Formula	Case	Functional	Remark	Initial-state O 1s core-level shift (CLS) from the mean O binding energy in the defect-free film [eV]	Defect-induced initial-state shift in the O 1s binding energy of the same atom [eV]
amorphous Ga-Zn mixed oxide with a molar Ga-to-Zn ratio of 1:5	O atom (bonded to 4 Zn; 2.54 Å from the defect) at interstitial H (charge +1; as a hydroxyl; nearest metals Zn at 2.4 Å, Zn at 2.4 Å, Zn at 2.5 Å, Zn at 2.5 Å and Zn at 2.7 Å)	r²SCAN	not checked against measurements; a learned potential made the glass; without the cell's charged background, about 0.2 eV higher per unit of positive charge; with the core hole its sign may differ	-0.27	0.16
amorphous InGaZnO4 of low density (4.75 g/cm³)	O atom (bonded to 2 In and 1 Ga; 3.06 Å from the defect) at an O vacancy holding one H (charge +1; as H on metal; the missing O was bonded to 2 In and 1 Ga; nearest metals Ga at 1.7 Å, In at 2.2 Å, In at 2.3 Å, Ga at 3.0 Å and Zn at 3.1 Å)	r²SCAN	not checked against measurements; a learned potential made the glass; without the cell's charged background, about 0.2 eV higher per unit of positive charge; with the core hole its sign may differ	-0.14	0.17
amorphous In-Ga-Zn-O (In:Ga:Zn = 2:1:3)	O atom (bonded to 3 In and 1 Ga; to 2 In and 1 Ga without the defect; 3.64 Å from the defect) at an O vacancy with one H 3.6 Å away (charge -1; as H on metal; the missing O was bonded to 1 In, 2 Ga and 1 Zn; the metals nearest to the vacant site are Ga at 1.3 Å, In at 1.7 Å, Zn at 2.7 Å, Ga at 3.1 Å and Zn at 3.3 Å)	r²SCAN	not checked against measurements; a learned potential made the glass; metals trap two of the electrons, and in HSE06 such forms are almost never as stable as charge +1; without the cell's charged background, about 0.2 eV higher per unit of positive charge; with the core hole its sign may differ	-0.68	-0.06
amorphous In-Ga-Zn oxide (In:Ga:Zn = 5:1:3)	O atom (bonded to 1 In, 1 Ga and 2 Zn; 3.06 Å from the defect) at an O vacancy holding one H (charge -1; as H on metal; the missing O was bonded to 2 In and 2 Zn; nearest metals In at 1.6 Å, In at 2.0 Å, Zn at 2.1 Å, Zn at 3.2 Å and Zn at 3.5 Å)	r²SCAN	not checked against measurements; a learned potential made the glass; metals trap two of the electrons, and in HSE06 such forms are almost never as stable as charge +1; without the cell's charged background, about 0.2 eV higher per unit of positive charge; with the core hole its sign may differ	0.16	0.37
amorphous In-Ga oxide (In:Ga = 1:2)	O atom (bonded to 2 In and 1 Ga; to 2 In and 2 Ga without the defect; 2.67 Å from the defect) at interstitial H (charge +1; as a hydroxyl; nearest metals Ga at 2.4 Å, In at 2.6 Å, In at 2.7 Å, In at 2.9 Å and Ga at 3.1 Å)	r²SCAN	not checked against measurements; a learned potential made the glass; without the cell's charged background, about 0.2 eV higher per unit of positive charge; with the core hole its sign may differ	-0.07	-0.06
amorphous Ga-Zn mixed oxide with a molar Ga-to-Zn ratio of 5:1	O atom (bonded to 3 Ga; 2.59 Å from the defect) at interstitial H (charge -1; as H on metal; nearest metals Ga at 1.6 Å, Ga at 2.6 Å, Ga at 2.7 Å, Ga at 2.8 Å and Zn at 2.9 Å)	r²SCAN	not checked against measurements; a learned potential made the glass; usually not the lowest form at this charge; without the cell's charged background, about 0.2 eV higher per unit of positive charge; with the core hole its sign may differ	0.26	-0.11
amorphous In-Ga oxide (In:Ga = 1:5)	O atom (bonded to 3 Ga; 2.36 Å from the defect) at an O vacancy (charge +2; the missing O was bonded to 1 In and 2 Ga; nearest metals In at 1.9 Å, Ga at 2.0 Å, Ga at 2.6 Å, Ga at 2.7 Å and In at 3.3 Å)	r²SCAN	not checked against measurements; a learned potential made the glass; includes a lasting rearrangement of the glass; without the cell's charged background, about 0.2 eV higher per unit of positive charge; with the core hole its sign may differ	0.53	0.21
amorphous In-Zn oxide (In:Zn = 1:3)	O atom (neighbours Zn at 1.92 Å (which has 4 O), Zn at 1.98 Å (4 O), Zn at 2.04 Å (4 O), Zn at 2.14 Å (4 O); 2.38 Å from the defect) at an O vacancy holding two H (charge 0; as two H on metals; the missing O was bonded to 4 Zn; nearest metals Zn at 1.7 Å, Zn at 2.0 Å, Zn at 2.5 Å, Zn at 3.1 Å and Zn at 3.4 Å)	r²SCAN	not checked against measurements; a learned potential made the glass; includes a lasting rearrangement of the glass; with the core hole its sign may differ	-0.22	-0.51
amorphous In-Ga-Zn oxide (In:Ga:Zn = 5:1:6)	O atom (bonded to 1 In, 1 Ga and 2 Zn; 3.42 Å from the defect) at an O vacancy holding one H (charge +1; as H on metal; the missing O was bonded to 4 Zn; nearest metals Zn at 1.9 Å, Zn at 1.9 Å, Zn at 1.9 Å, Zn at 2.2 Å and Ga at 3.4 Å)	r²SCAN	not checked against measurements; a learned potential made the glass; without the cell's charged background, about 0.2 eV higher per unit of positive charge; with the core hole its sign may differ	-0.17	-0.03
amorphous Ga-Zn mixed oxide with a molar Ga-to-Zn ratio of 1:1	O atom (bonded to 1 Ga and 3 Zn; 3.28 Å from the defect) at an O vacancy (charge +2; the missing O was bonded to 1 Ga and 3 Zn; nearest metals Ga at 2.1 Å, Zn at 2.2 Å, Zn at 2.3 Å, Zn at 2.4 Å and Zn at 3.7 Å)	r²SCAN	not checked against measurements; a learned potential made the glass; without the cell's charged background, about 0.2 eV higher per unit of positive charge; with the core hole its sign may differ	0.41	0.35
amorphous In-Zn mixed oxide with a molar In-to-Zn ratio of 1:5	O atom (bonded to 4 Zn; 3.19 Å from the defect) at interstitial H (charge -1; as a hydroxyl; nearest metals Zn at 2.4 Å, Zn at 2.4 Å, Zn at 2.6 Å, Zn at 2.8 Å and In at 2.9 Å)	r²SCAN	not checked against measurements; a learned potential made the glass; it may ionize in a larger cell; metals trap two of the electrons, and in HSE06 such forms are almost never as stable as charge +1; without the cell's charged background, about 0.2 eV higher per unit of positive charge; with the core hole its sign may differ	0.03	-0.03
amorphous In-Ga-Zn-O (In:Ga:Zn = 10:1:1)	O atom (bonded to 3 In and 1 Ga; 2.79 Å from the defect) at interstitial H (charge -1; as H on metal; nearest metals In at 1.8 Å, Ga at 2.3 Å, In at 2.9 Å, In at 2.9 Å and In at 3.7 Å)	r²SCAN	not checked against measurements; a learned potential made the glass; usually not the lowest form at this charge; without the cell's charged background, about 0.2 eV higher per unit of positive charge; with the core hole its sign may differ	-0.09	-0.13